formula, system, theory, remark, "Ga 2p chemical shift in binding energy, referenced to the average of all Ga sites in the defect-free film [eV]"
a-InGaO (In:Ga = 1:2), "Ga atom (neighbours O at 1.81, 1.84, 1.85 and 1.85 Å; nearest metal In at 3.07 Å; 2.44 Å from the defect) at interstitial H (charge +1; as a hydroxyl; nearest metals Ga at 2.4 Å, In at 2.8 Å, Ga at 2.8 Å, In at 3.0 Å and Ga at 3.1 Å)", LAK ΔSCF on r2SCAN geometries, "not checked against measurements; a learned potential made the glass; without the cell's charged background, about 0.2 eV higher per unit of positive charge", 0.12
a-GaZnO (Ga:Zn = 2:1), "Ga atom (neighbours O at 1.83, 1.86 and 1.87 Å; H at 1.57 Å; nearest metal Ga at 2.98 Å; 1.57 Å from the defect) at an O vacancy holding one H (charge -1; as H on metal; the missing O was bonded to 2 Ga and 1 Zn; nearest metals Ga at 1.7 Å, Zn at 2.0 Å, Ga at 2.5 Å, Zn at 3.0 Å and Ga at 3.1 Å)", HSE06 ΔSCF on r2SCAN geometries, "not checked against measurements; a learned potential made the glass; metals trap two of the electrons; without the cell's charged background, about 0.2 eV higher per unit of positive charge", -0.11